Simulation summary

H at an interstitial site in low-density amorphous InGaZnO4, ρ = 5.53 g cm⁻³, 168-atom supercell, sample 4, E_F at the CBM, referenced to ½H2 | DD-PBE0 (remark: a learned potential made the glass; not checked against measurements) | minimum E_form over sites (q = -1, non-hydride structures omitted at q = -1) -0.03 eV
H at an interstitial site in amorphous Ga-Zn oxide (Ga:Zn = 1:1 at. ratio), 162-atom supercell, sample 1, E_F at the CBM, referenced to ½H2 | r2SCAN (remark: a learned potential made the glass; not checked against measurements; includes a lasting rearrangement of the glass) | minimum formation energy across sites in the -1 charge state (O–H configuration with two electrons trapped nearby) 0.14 eV
H at an interstitial site in amorphous In-Ga oxide (In:Ga = 1:2 at. ratio), 180-atom supercell, sample 7, E_F at the CBM, referenced to ½H2 | HSE06 (remark: a learned potential made the glass; not checked against measurements) | site-minimum formation energy, charge +1 -0.83 eV | minimum E_form over sites (q = -1, non-hydride structures omitted at q = -1) 0.56 eV | minimum formation energy across sites in the -1 charge state (O–H configuration with two electrons trapped nearby) 0.17 eV
V_O defect in amorphous In-Ga oxide, In/Ga = 1/5, 180-atom supercell, sample 1, E_F at the CBM, referenced to ½O2 | HSE06 (relaxed in HSE06) (remark: a learned potential made the glass; not checked against measurements) | site-minimum formation energy, charge +2 2.94 eV | site-minimum formation energy, charge 0 2.97 eV
H at an interstitial site in amorphous In-Zn oxide (In:Zn = 1:5 at. ratio), 150-atom supercell, sample 5, E_F at the CBM, referenced to ½H2 | HSE06 (remark: a learned potential made the glass; not checked against measurements; the trap may ionise in a larger cell; includes a lasting rearrangement of the glass) | minimum formation energy across sites in the -1 charge state (O–H configuration with two electrons trapped nearby) 0.49 eV
V_O defect in amorphous In-Zn oxide, In/Zn = 1/1, 162-atom supercell, sample 7, E_F at the CBM, referenced to ½O2 | r2SCAN (remark: a learned potential made the glass; not checked against measurements) | site-minimum formation energy, charge +2 1.32 eV | site-minimum formation energy, charge 0 2.62 eV
oxygen vacancy in 4:1:1 amorphous In-Ga-Zn oxide (In:Ga:Zn cation ratio), 174-atom supercell, sample 5, E_F at the CBM, referenced to ½O2 | HSE06 (relaxed in HSE06) (remark: a learned potential made the glass; not checked against measurements) | site-minimum formation energy, charge 0 2.59 eV
interstitial H in amorphous In2O3, 180-atom sample no. 7, Fermi level at the conduction band minimum, against ½H2 | HSE06 (relaxed in HSE06) (remark: a learned potential made the glass; not checked against measurements; includes a lasting rearrangement of the glass) | minimum formation energy across sites in the -1 charge state (O–H configuration with two electrons trapped nearby) 0.22 eV
hydrogen interstitial (H_i) in a-In-Ga-Zn-O with In:Ga:Zn = 2:2:1, 168-atom supercell, sample 4, E_F at the CBM, referenced to ½H2 | HISS (remark: a learned potential made the glass; not checked against measurements; includes a lasting rearrangement of the glass) | minimum formation energy across sites in the -1 charge state (O–H configuration with two electrons trapped nearby) -0.91 eV
oxygen vacancy in 1:3:6 amorphous In-Ga-Zn oxide (In:Ga:Zn cation ratio), 154-atom supercell, sample 8, E_F at the CBM, referenced to ½O2 | HSE06 (remark: a learned potential made the glass; not checked against measurements) | site-minimum formation energy, charge +2 2.58 eV | site-minimum formation energy, charge 0 2.57 eV
hydrogen interstitial (H_i) in a-In-Ga-Zn-O with In:Ga:Zn = 3:1:1, 168-atom supercell, sample 1, E_F at the CBM, referenced to ½H2 | HISS (remark: a learned potential made the glass; not checked against measurements; includes a lasting rearrangement of the glass) | minimum formation energy across sites in the -1 charge state (O–H configuration with two electrons trapped nearby) -0.46 eV
oxygen vacancy in 1:3:2 amorphous In-Ga-Zn oxide (In:Ga:Zn cation ratio), 168-atom supercell, sample 2, E_F at the CBM, referenced to ½O2 | HSE06 (relaxed in HSE06) (remark: a learned potential made the glass; not checked against measurements; corrected for the glass's own relaxation) | site-minimum formation energy, charge +2 2.61 eV
H at an interstitial site in amorphous In-Ga oxide (In:Ga = 3:1 at. ratio), 180-atom supercell, sample 8, E_F at the CBM, referenced to ½H2 | r2SCAN (remark: a learned potential made the glass; not checked against measurements; the trap may ionise in a larger cell; includes a lasting rearrangement of the glass) | minimum formation energy across sites in the -1 charge state (O–H configuration with two electrons trapped nearby) 0.36 eV
oxygen vacancy in 1:1:2 amorphous In-Ga-Zn oxide (In:Ga:Zn cation ratio), 162-atom supercell, sample 1, E_F at the CBM, referenced to ½O2 | HSE06 (remark: a learned potential made the glass; not checked against measurements) | site-minimum formation energy, charge 0 2.14 eV
an O vacancy in amorphous In-Ga oxide (In:Ga = 2:1), 180-atom sample no. 8, Fermi level at the conduction band minimum, against ½O2 | r2SCAN (remark: a learned potential made the glass; not checked against measurements; the neutral vacancy may ionise in a larger cell) | site-minimum formation energy, charge 0 2.42 eV
an O vacancy in amorphous Ga-Zn oxide (Ga:Zn = 5:1), 174-atom sample no. 6, Fermi level at the conduction band minimum, against ½O2 | DD-PBE0 (remark: a learned potential made the glass; not checked against measurements) | site-minimum formation energy, charge +2 4.72 eV | site-minimum formation energy, charge 0 2.86 eV
H at an interstitial site in amorphous Ga-Zn oxide (Ga:Zn = 1:5 at. ratio), 150-atom supercell, sample 5, E_F at the CBM, referenced to ½H2 | HSE06 (relaxed in HSE06) (remark: a learned potential made the glass; not checked against measurements; includes a lasting rearrangement of the glass) | minimum formation energy across sites in the -1 charge state (O–H configuration with two electrons trapped nearby) -0.02 eV
interstitial H in amorphous In-Ga-Zn oxide (In:Ga:Zn = 1:4:1), mean over samples, Fermi level at the conduction band minimum, against ½H2 | HISS (remark: a learned potential made the glass; not checked against measurements) | site-minimum formation energy, charge +1 -0.43 eV | minimum E_form over sites (q = -1, non-hydride structures omitted at q = -1) -0.16 eV
oxygen vacancy in 3:1:2 amorphous In-Ga-Zn oxide (In:Ga:Zn cation ratio), 168-atom supercell, sample 3, E_F at the CBM, referenced to ½O2 | r2SCAN (remark: a learned potential made the glass; not checked against measurements) | site-minimum formation energy, charge +2 1.66 eV | site-minimum formation energy, charge 0 2.67 eV
hydrogen interstitial (H_i) in a-In-Ga-Zn-O with In:Ga:Zn = 5:1:6, averaged across samples, E_F at the CBM, relative to half the H2 energy | HISS (remark: a learned potential made the glass; not checked against measurements) | site-minimum formation energy, charge +1 -0.91 eV | minimum E_form over sites (q = -1, non-hydride structures omitted at q = -1) 0.44 eV
H at an interstitial site in amorphous Ga-Zn oxide (Ga:Zn = 2:1 at. ratio), 168-atom supercell, sample 7, E_F at the CBM, referenced to ½H2 | HISS (remark: a learned potential made the glass; not checked against measurements; includes a lasting rearrangement of the glass) | minimum formation energy across sites in the -1 charge state (O–H configuration with two electrons trapped nearby) -0.21 eV
V_O defect in amorphous In-Zn oxide, In/Zn = 1/3, 153-atom supercell, sample 1, E_F at the CBM, referenced to ½O2 | r2SCAN (remark: a learned potential made the glass; not checked against measurements) | site-minimum formation energy, charge +2 1.94 eV | site-minimum formation energy, charge 0 2.76 eV
H at an interstitial site in amorphous In-Ga oxide (In:Ga = 1:1 at. ratio), 180-atom supercell, sample 3, E_F at the CBM, referenced to ½H2 | DD-PBE0 (remark: a learned potential made the glass; not checked against measurements; includes a lasting rearrangement of the glass) | minimum formation energy across sites in the -1 charge state (O–H configuration with two electrons trapped nearby) -0.10 eV
H at an interstitial site in amorphous In-Zn oxide (In:Zn = 1:2 at. ratio), 156-atom supercell, sample 5, E_F at the CBM, referenced to ½H2 | HSE06 (relaxed in HSE06) (remark: a learned potential made the glass; not checked against measurements; the trap may ionise in a larger cell; includes a lasting rearrangement of the glass) | minimum formation energy across sites in the -1 charge state (O–H configuration with two electrons trapped nearby) 0.29 eV
hydrogen interstitial (H_i) in a-In-Ga-Zn-O with In:Ga:Zn = 1:2:1, 171-atom supercell, sample 1, E_F at the CBM, referenced to ½H2 | HSE06 (relaxed in HSE06) (remark: a learned potential made the glass; not checked against measurements) | site-minimum formation energy, charge +1 -0.80 eV | minimum E_form over sites (q = -1, non-hydride structures omitted at q = -1) 0.40 eV
an O vacancy in amorphous In-Ga-Zn oxide (In:Ga:Zn = 2:1:1), 171-atom sample no. 6, Fermi level at the conduction band minimum, against ½O2 | HSE06 (relaxed in HSE06) (remark: a learned potential made the glass; not checked against measurements) | site-minimum formation energy, charge +2 1.89 eV | site-minimum formation energy, charge 0 2.50 eV
hydrogen interstitial (H_i) in a-In-Ga-Zn-O with In:Ga:Zn = 2:1:2, 161-atom supercell, sample 7, E_F at the CBM, referenced to ½H2 | HSE06 (relaxed in HSE06) (remark: a learned potential made the glass; not checked against measurements) | site-minimum formation energy, charge +1 -1.33 eV | minimum E_form over sites (q = -1, non-hydride structures omitted at q = -1) 0.75 eV
hydrogen interstitial (H_i) in a-In-Ga-Zn-O with In:Ga:Zn = 4:2:3, 168-atom supercell, sample 5, E_F at the CBM, referenced to ½H2 | r2SCAN (remark: a learned potential made the glass; not checked against measurements; the trap may ionise in a larger cell; includes a lasting rearrangement of the glass) | minimum formation energy across sites in the -1 charge state (O–H configuration with two electrons trapped nearby) 0.57 eV